Computed values

Task: estimate the r2SCAN+rVV10 result for a top Si atom (originally bonded to 4 O) carrying 1 acnac (the surface has 1 H on its O atoms; acnac = 4-iminopent-2-en-2-olate) on amorphous SiO<sub>2</sub> with 1.4 free OH per nm² (A = 1.45 nm² per surface cell) (remark: a state may be metastable; one patch of a glass that a learned potential made; the site is in a strained three-membered ring; the surface is metastable, as it has a lower form).
Answer: Bader charge of the Si atom 3.33 e, Q<sub>Bader</sub>(ligands, total) -0.78 e, outward displacement Δz of the silicon atom -0.05 Å, shortest silicon–surface bond length 1.68 Å and remaining back-bond count of the Si atom to the surface 2

Task: estimate the r2SCAN+rVV10 result for a neutral Si atom on Ga's site in clean (2×2)-reconstructed GaN(0001) with gallium adatoms (lateral cell area of 1.05 nm²) (remark: the polar slab has an unscreened field).
Answer: Bader charge of the Si atom (in an adatom's place) -0.20 e, Bader charge of the Si atom (in the top atomic layer (a site that bears an adatom)) 2.17 e, Bader charge of the Si atom (in the top atomic layer (a threefold site)) 2.34 e, Bader charge of the Si atom (in the third atomic layer) 3.14 e and Bader charge of the Si atom (in the fifth atomic layer) 3.14 e

Q: What does r2SCAN give for Si on O's site in HfO2 (space group Pca21) (on the 4a site with 3 Hf + 1 O neighbours at a mean 2.21 Å)?
A: The Q<sub>Bader</sub>(Si), q = +6 is 3.32 e, the Q<sub>Bader</sub>(Si), q = +2 is 0.71 e, the Q<sub>Bader</sub>(Si), q = +1 is 0.33 e, the Q<sub>Bader</sub>(Si), q = 0 is -0.30 e and the Q<sub>Bader</sub>(Si), q = -2 is -1.25 e.

Q: What does r2SCAN give for Si<sub>F</sub> in trigonal yttrium oxyfluoride (remark: this charge state isn't settled)?
A: The Q<sub>Bader</sub>(Si), q = +5 is 3.25 e, the Q<sub>Bader</sub>(Si), q = +3 is 1.81 e, the Q<sub>Bader</sub>(Si), q = 0 is -0.15 e, the Q<sub>Bader</sub>(Si), q = -1 is -0.77 e, the Q<sub>Bader</sub>(Si), q = -2 is -1.43 e and the Q<sub>Bader</sub>(Si), q = -3 is -1.97 e.

Q: What does r2SCAN+rVV10 give for Si on Mo's site in 2H-MoS2 (space group P63/mmc)?
A: The Q<sub>Bader</sub>(Si), q = -1 is 2.30 e and the Q<sub>Bader</sub>(Si), q = -2 is 2.33 e.

Q: What does r2SCAN give for interstitial Si in HfZrO4 (space group Cmmm)?
A: The Q<sub>Bader</sub>(Si), q = +4 is 3.29 e, the Q<sub>Bader</sub>(Si), q = +2 is 2.10 e, the Q<sub>Bader</sub>(Si), q = -2 is -0.14 e and the Q<sub>Bader</sub>(Si), q = -4 is -1.37 e.

Task: estimate the r2SCAN+rVV10 result for a neutral Si atom on Ga's site in clean GaAs(111)A-(2×2) surface (lateral cell area of 1.66 nm²).
Answer: Bader charge of the Si atom (in the top atomic layer) 0.71 e, Bader charge of the Si atom (in the third atomic layer) 1.10 e and Bader charge of the Si atom (in the fifth atomic layer) 1.21 e

Task: estimate the r2SCAN+rVV10 result for Si<sub>N</sub> in h-boron nitride (space group P6<sub>3</sub>/mmc, #194).
Answer: Q<sub>Bader</sub>(Si), q = +3 2.15 e, Q<sub>Bader</sub>(Si), q = +1 2.39 e and Q<sub>Bader</sub>(Si), q = -1 1.69 e

Task: estimate the r2SCAN result for Si<sub>Al</sub> in YAl<sub>3</sub>N<sub>4</sub> (yttrium aluminum nitride) (space group Cm, #8) (atomically ordered alloy, substitution at the 2a Wyckoff site, 4 neighbouring N atoms, average site–N distance 1.96 Å).
Answer: Q<sub>Bader</sub>(Si), q = +1 3.11 e and Q<sub>Bader</sub>(Si), q = -1 1.73 e